Within DFT-r2SCAN, Sm5Mg12Ru4Cd3 (Cmmm) is found to have a V/N of 21.9 Å³ per atom.